Simulation summary

Sc4IrAg2Zn (space group R-3m), at 8 GPa by DFT-PBEsol => atomic volume 17 A^3/atom